{"compound": "Hg2PdCs2Cl8", "space_group": "No. 12", "method": "DFT (LDA)", "theoretical band gap [eV]": 1.70}
{"compound": "ordered Sn0.75Si0.25SSe", "space_group": "No. 10", "method": "HSE06+D3(BJ)", "theoretical smallest direct gap [eV]": 1.705}